With DFT-r2SCAN, we obtain for Hf3AlB4 (P-6m2) a calculated density of 10.15 g/cm^3, an E_compound − E_competing phases of 35 meV atom⁻¹, an energy of cohesion of 6.82 eV per atom and a density of states at the Fermi level of 0.26 per eV per atom.